First-principles data

Formula	Space group	System	Method	Result
Hf3Ta2N5	C2/m, monoclinic	+1.2% (001) biaxial strain	r2SCAN	longest Ta bond length in the first coordination shell 2.350 angstrom; ε_⊥ (normal to the (001) plane) -0.781 %
TaTi3C2Ge2	Pmm2, orthorhombic	under uniaxial strain of +1.6% in the [001] direction	r2SCAN	longest Ta bond length in the first coordination shell 2.230 angstrom; mean transverse normal strain -0.311 %
YTaO4	Cmc21, orthorhombic	-	r2SCAN	longest Ta bond length in the first coordination shell 2.123 angstrom
TaWMo3	Cm, monoclinic	-3.6% (001) biaxial strain	r2SCAN	longest Ta bond length in the first coordination shell 2.893 angstrom; ε_⊥ (normal to the (001) plane) 4.573 %
Ta2O5	Pmmn, orthorhombic	under uniaxial strain of +0.5% in the [100] direction	PBEsol	longest Ta bond length in the first coordination shell 2.190 angstrom; mean transverse normal strain -0.143 %
ordered Ta0.5Nb0.5RuCu2	Pmm2, orthorhombic	under uniaxial strain of -2% in the [001] direction	r2SCAN	longest Ta bond length in the first coordination shell 2.699 angstrom; mean transverse normal strain 0.782 %
TaRhCoPt	Pmmm, orthorhombic	-	PBEsol	longest Ta bond length in the first coordination shell 2.717 angstrom
TiTaRe3	Fmm2	at 5 GPa	r2SCAN	longest Ta bond length in the first coordination shell 2.732 angstrom; volume change -1.644 %
Ba2BiTaO6	C2/m	-1.5% uniaxial strain along [010]	HSE06	longest Ta bond length in the first coordination shell 1.998 angstrom; mean transverse normal strain 0.431 %
TaV2Si6	C222	-1.5% biaxial strain in the (001) plane	r2SCAN	longest Ta bond length in the first coordination shell 2.661 angstrom; ε_⊥ (normal to the (001) plane) 0.546 %
TaAs2	C2/m, monoclinic	under uniaxial strain of +1.5% in the [010] direction	r2SCAN	longest Ta bond length in the first coordination shell 3.473 angstrom; mean transverse normal strain -0.294 %
SrTaNO2	Pmc21, orthorhombic	under uniaxial strain of -1% in the [010] direction	HSE06	longest Ta bond length in the first coordination shell 2.218 angstrom; mean transverse normal strain 0.224 %
Zr2CrWTa4C8	P-1, triclinic	-3% (001) biaxial strain	r2SCAN	longest Ta bond length in the first coordination shell 2.347 angstrom; ε_⊥ (normal to the (001) plane) 2.056 %
TaMoAsP	Imm2, orthorhombic	under uniaxial strain of -0.75% in the [100] direction	r2SCAN	longest Ta bond length in the first coordination shell 2.624 angstrom; mean transverse normal strain 0.218 %
ordered Hf0.5Zr0.5Ta2MoC3	Pm, monoclinic	-0.75% (010) biaxial strain	r2SCAN	longest Ta bond length in the first coordination shell 2.204 angstrom; ε_⊥ (normal to the (010) plane) 0.504 %
ordered Ta0.2Nb0.8Ru	P2/m, monoclinic	under uniaxial strain of +0.8% in the [001] direction	r2SCAN	longest Ta bond length in the first coordination shell 2.659 angstrom; mean transverse normal strain -0.273 %
TaTiSi3C5	Cm, monoclinic	under uniaxial strain of +1% in the [001] direction	r2SCAN	longest Ta bond length in the first coordination shell 2.081 angstrom; mean transverse normal strain -0.213 %
ordered TiTa0.5Nb0.5Co2Al2	Cm, monoclinic	+3% (001) biaxial strain	r2SCAN	longest Ta bond length in the first coordination shell 3.019 angstrom; ε_⊥ (normal to the (001) plane) -2.893 %
ordered Hf0.75Ti0.25TaSi	Amm2, orthorhombic	+1% (001) biaxial strain	r2SCAN	longest Ta bond length in the first coordination shell 3.373 angstrom; ε_⊥ (normal to the (001) plane) -0.561 %